First-principles data

crystal, symmetry, case, functional, remark, ω_max(Γ) [cm⁻¹]
Hf2BiAs, R-3m, -, AM05, without LO-TO splitting, 250
Ti6Fe7, R-3m, -, MACE-MPA-0 (machine-learned potential), without LO-TO splitting, 316
LaKSeTe, #160, -, BLYP, without LO-TO splitting, 147
LiGe2, #166, -, PET-OMat-S (machine-learned potential), without LO-TO splitting, 383
In5Ga3Se8, P3m1, -, MACE-MPA-0+D3(BJ) (machine-learned potential), without LO-TO splitting, 275
ZrNb5C4, #156, -, PET-OMAD-S (machine-learned potential), without LO-TO splitting, 641
Ba3CdO4, Cmmm, -, PBEsol, without LO-TO splitting, 440
Co4PtSi5, #83, -, SevenNet-l3i5 (machine-learned potential), without LO-TO splitting, 421
Si2GeSn, Pmm2, +3% biaxial strain in the (001) plane, PBEsol, without LO-TO splitting, 419
InBSbAs, Pmm2, -, PET-OMat-S (machine-learned potential), without LO-TO splitting, 513
In4Al3P5As2, #160, -, PET-MAD-S 1.6 (machine-learned potential), without LO-TO splitting, 447
MgNi4Ga3, #166, -, MACE-MPA-0 (machine-learned potential), without LO-TO splitting, 307